[PBEsol] LiLuTe2 (space group #164): mean high-frequency relative permittivity = 9.836, long-wavelength index of refraction (isotropic average) = 3.136
[PBEsol] InAlPAs (space group #156), +3% shear strain between [1-100] and [0001] (remark: doubtful): mean high-frequency relative permittivity = 10.37, long-wavelength index of refraction (isotropic average) = 3.220
[r2SCAN+D4] LaAuSe2 (space group #12): mean high-frequency relative permittivity = 6.983, long-wavelength index of refraction (isotropic average) = 2.643
[r2SCAN+D3(BJ)] Sr2MgMoO6 (space group #225): mean high-frequency relative permittivity = 4.432, long-wavelength index of refraction (isotropic average) = 2.105, Δn (ne − no) = 0.000
[PBEsol] InAl3PAs3 (space group #25), -3% uniaxial strain along [010], other dimensions held (remark: doubtful): mean high-frequency relative permittivity = 9.967, long-wavelength index of refraction (isotropic average) = 3.157
[r2SCAN+D4] SiO2 (space group #14), -0.75% biaxial strain in the (100) plane: mean high-frequency relative permittivity = 2.205, long-wavelength index of refraction (isotropic average) = 1.485 [measured: unstrained SiO2 (amorphous): electronic permittivity 2.15 (high-frequency dielectric constant); unstrained SiO2 (quartz): refractive index 1.544 (white light)]
[PBEsol] KGeH3 (space group P21/m): mean high-frequency relative permittivity = 4.164, long-wavelength index of refraction (isotropic average) = 2.041
[PBEsol] KBO2 (space group C2/m): mean high-frequency relative permittivity = 2.505, long-wavelength index of refraction (isotropic average) = 1.583 [measured: KBO2 (hexagonal, R-3c): refractive index 1.45 (at 589 nm, along c)]
[PBEsol] CsRbInGaO4 (space group I-4): mean high-frequency relative permittivity = 3.668, long-wavelength index of refraction (isotropic average) = 1.915, Δn (ne − no) = -0.034
[AM05] CdHOBr (space group #186): mean high-frequency relative permittivity = 4.168, long-wavelength index of refraction (isotropic average) = 2.042, Δn (ne − no) = -0.108
[GAM] BaSrSb2O4Cl2 (space group #38): mean high-frequency relative permittivity = 3.735, long-wavelength index of refraction (isotropic average) = 1.933
[PBEsol] Ca2SbF (space group #59) (remark: doubtful: two programs disagree under PBEsol): mean high-frequency relative permittivity = 8.017, long-wavelength index of refraction (isotropic average) = 2.831
[PBEsol] Rb3Ag2I5 (space group Immm): mean high-frequency relative permittivity = 4.152, long-wavelength index of refraction (isotropic average) = 2.038
[r2SCAN+D4] MgCd3S3Se (space group #156), +2.4% biaxial strain in the (0001) plane: mean high-frequency relative permittivity = 5.163, long-wavelength index of refraction (isotropic average) = 2.272
[EV93] CsClF (space group #139): mean high-frequency relative permittivity = 2.646, long-wavelength index of refraction (isotropic average) = 1.627, Δn (ne − no) = 0.431
[PBEsol] Cs5HF4 (space group C2/m): mean high-frequency relative permittivity = 2.579, long-wavelength index of refraction (isotropic average) = 1.606
[PBEsol] Cd2Zn2SeTe3 (space group #115) (remark: doubtful): mean high-frequency relative permittivity = 9.447, long-wavelength index of refraction (isotropic average) = 3.074
[AK13] KGaGeS4 (space group #82): mean high-frequency relative permittivity = 3.954, long-wavelength index of refraction (isotropic average) = 1.989, Δn (ne − no) = -0.065
[r²SCAN] Sr4Zr3PbO12 (space group #2): mean high-frequency relative permittivity = 4.391, long-wavelength index of refraction (isotropic average) = 2.095
[PBEsol] Ag2SrO2 (space group #15): mean high-frequency relative permittivity = 6.241, long-wavelength index of refraction (isotropic average) = 2.498
[r²SCAN] TiO2 (space group #33), -2% uniaxial strain along [010]: mean high-frequency relative permittivity = 2.986, long-wavelength index of refraction (isotropic average) = 1.728 [measured: unstrained TiO2 (anatase, I41/amd): refractive index 2.6 (at 589 nm, natural mineral); unstrained TiO2 (rutile, P42/mnm): electronic permittivity 7.37 (weighted mean over directions)]
[PBEsol] NaIrSe2 (space group #160) (remark: doubtful): mean high-frequency relative permittivity = 12.90, long-wavelength index of refraction (isotropic average) = 3.591
[PBEsol] MgGa2HfO6 (space group R3): mean high-frequency relative permittivity = 4.314, long-wavelength index of refraction (isotropic average) = 2.077, Δn (ne − no) = -0.050
[PBEsol] Zr4Rh4Bi3Sb (space group #215) (remark: doubtful): mean high-frequency relative permittivity = 18.12, long-wavelength index of refraction (isotropic average) = 4.257
[SG4] Be2SeTe (space group #115): mean high-frequency relative permittivity = 7.075, long-wavelength index of refraction (isotropic average) = 2.660, Δn (ne − no) = 0.002
[r2SCAN+D3(BJ)-ATM] CdHgS2 (space group #26) (remark: doubtful): mean high-frequency relative permittivity = 7.031, long-wavelength index of refraction (isotropic average) = 2.652
[PBEsol] YAgOSe (space group R-3m) (remark: doubtful): mean high-frequency relative permittivity = 7.364, long-wavelength index of refraction (isotropic average) = 2.714
[PBEsol] K2NaLiTe2 (space group #115): mean high-frequency relative permittivity = 4.446, long-wavelength index of refraction (isotropic average) = 2.108, Δn (ne − no) = -0.044
[r²SCAN] Cd2Zn3Se4Te (space group Imm2) (remark: doubtful): mean high-frequency relative permittivity = 6.840, long-wavelength index of refraction (isotropic average) = 2.615
[PBEsol] Fr2NbSeICl4 (space group #107) (remark: doubtful): mean high-frequency relative permittivity = 3.914, long-wavelength index of refraction (isotropic average) = 1.978
[r2SCAN+D3(BJ)] K2TlVSe4 (space group I-42m), at 0.5 GPa: mean high-frequency relative permittivity = 5.961, long-wavelength index of refraction (isotropic average) = 2.442
[PBEsol] Ca3PbS4 (space group #123), at 2 GPa (remark: doubtful): mean high-frequency relative permittivity = 8.185, long-wavelength index of refraction (isotropic average) = 2.861